When the (11-20) surface of KIrS$_{2}$ (R-3m, No. 166) (film 7.4 angstroms in thickness) is calculated with HSEsol, the E$_{vac}$ − E$_{VBM}$ is 4.19 eV.

We ran PBEsol on substitutional platinum in bcc vanadium metal (with 12.5% platinum) and found that its DOS within ~0.4 eV of E$_{F}$ is 1.120 states/eV per atom.

When a lead-on-tantalum substitution in Ta$_{2}$NbB$_{6}$ (P-31m, No. 162) (on 1 of 6 sublattice sites) is calculated with BEEF-vdW, the substitution energy is 7.89 eV.

When Ir substituting for W in scheelite SrWO4 (I41/a) (1 in 4) is calculated with PBE0, the computed HOMO-LUMO energy gap ΔE$_{HL}$ is 2.542 eV, the total magnetic moment per cell is 1 μB and the highest spin magnetic moment among all atomic sites is 0.338 μB.

When the (010) surface of Rb$_{2}$Na$_{3}$Br$_{5}$ (C2/m, No. 12) (film 6.7 angstroms in thickness) is calculated with PET-OMat-S (machine-learned potential), the surface energy is 0.21 J m-2.

We ran LDA on a zinc-on-aluminum substitution in Ca$_{2}$LaAlN (P2/m, No. 10) (on 1 of 6 sublattice sites) (remark: doubtful: it includes the strain energy of another functional's geometry) and found that its substitution energy is 0.39 eV.

When a neutral vacancy on the bismuth sublattice in TiBiSe$_{2}$ (P-6m2, No. 187) (supercell of 36 atoms) is calculated with r2SCAN, the average outward movement of the atoms coordinating the defect site is -0.017 Å and the maximum displacement of a host atom from its unrelaxed position is 0.217 Å.

We ran WC on neutral interstitial zinc in Pt$_{2}$Zn$_{3}$Sn$_{2}$ (P6$_{3}$/mmc, No. 194) (pure-element reservoirs, 42-atom supercell) (remark: doubtful: it includes the strain energy of another functional's geometry) and found that its defect formation energy is 0.83 eV.

We ran r2SCAN on the (100) surface of Zr$_{2}$CoGa (P2$_{1}$/m, No. 11) (film 10.2 angstroms in thickness) and found that its surface energy is 1.43 J m-2.

When a neutral aluminum-on-phosphorus antisite (site 3 of 4) in In$_{5}$AlP$_{6}$ (Pmm2, No. 25) (pure-element reservoirs, 24-atom supercell) is calculated with r2SCAN, the defect formation energy is 2.98 eV.

When the (010) surface of Ta$_{3}$O$_{7}$F (Cmmm, No. 65) (film 16.0 angstroms in thickness) is calculated with HSE06, the average nearest-neighbor distance is 1.950 Å, the slab thickness between the outermost nuclei is 15.73 Å and the minimum interatomic distance is 1.865 Å.

We ran r²SCAN+rVV10 on the (101) surface of Mg$_{4}$NiCu (P4/mcc, No. 124) (film 6.0 angstroms in thickness) and found that its DOS within ~0.2 eV of E$_{F}$ is 0.551 states/eV per atom.

We ran HISS on the (11-20) surface of NaSe (disodium diselenide) (P6$_{3}$/mmc, No. 194) (film 7.0 angstroms in thickness) and found that its computed min. direct gap is 2.064 eV.

We ran HSE06 on a nitrogen-on-oxygen substitution (site 1 of 4) in CoP$_{2}$O$_{7}$ (C2, No. 5) (on 1 of 21 sublattice sites) (remark: doubtful) and found that its computed largest gap near E$_{F}$ is 1.625 eV.

We ran SevenNet-l3i5 (machine-learned potential) on CaInGe (P6$_{3}$/mmc, No. 194) and found that its Hill shear modulus is 10.12 GPa, its Hill Young's modulus E$_{H}$ is 28.09 GPa, its second-order elastic constant C$_{11}$ is 63.26 GPa, its second-order elastic constant C$_{12}$ is 52.97 GPa, its second-order elastic constant C$_{13}$ is 32.43 GPa and its second-order elastic constant C$_{33}$ is 40.88 GPa.

When a neutral aluminum-on-nickel antisite (site 2 of 4) in Ni$_{7}$Al$_{3}$ (C2/m, No. 12) (supercell of 30 atoms) is calculated with r2SCAN, the average outward movement of the atoms coordinating the defect site is 0.026 Å and the maximum displacement of a host atom from its unrelaxed position is 0.205 Å.

We ran r2SCAN on Ru3Ir3Co (R3m) and found that its computed bandgap energy is 0.00 eV.

When a neutral vacancy on the cobalt sublattice in Ru$_{5}$Co (R32, No. 155) (supercell of 24 atoms) is calculated with PBEsol, the DOS within ~0.4 eV of E$_{F}$ is 1.016 states/eV per atom.

When CaCoMnGe$_{2}$ (I-4m2, No. 119) is calculated with PBEsol (remark: without LO-TO splitting), the ω$_{max}$(Γ) is 302 1/cm.

We ran TM on YRh$_{4}$Ge$_{2}$ (P4$_{2}$/mnm, No. 136) and found that its DOS within ~0.4 eV of E$_{F}$ is 0.677 states/eV per atom.

When a silver-on-cadmium substitution in CdZnO$_{2}$ (Pna2$_{1}$, No. 33) (on 1 of 8 sublattice sites) is calculated with optB86b-vdW, the total magnetic moment per cell is 1 μB and the highest spin magnetic moment among all atomic sites is 0.278 μB.

When neutral interstitial hafnium in Hf$_{3}$Fe$_{2}$In (P4/mmm, No. 123) (supercell of 24 atoms) is calculated with PBEsol, the maximum displacement of a host atom from its unrelaxed position is 0.742 Å.

When Ti$_{3}$NiPt$_{3}$Bi$_{4}$ (Cm, No. 8) is calculated with r2SCAN, the directionally averaged hole effective mass (harmonic mean) is 0.608 m₀ and the energy relative to the composition-weighted average of Ti$_{3}$Pt$_{4}$Bi$_{4}$ and Ti$_{3}$Ni$_{4}$Bi$_{4}$ in their I-42m forms is 6.186 meV atom⁻¹.

When the (010) surface of Ga$_{3}$AlSeTe$_{5}$ (Cm, No. 8) (film 8.3 angstroms in thickness) is calculated with WC, the electron affinity χ is 4.03 eV.